First-principles data

compound & space group & theory & compression modulus [GPa] \\
\hline
B3P2As & Imm2, no. 44 & GFN1-xTB (tight binding) & 159 \\
NbMoN2 & P-3m1 & PET-OMAD-S (machine-learned potential) & 330 \\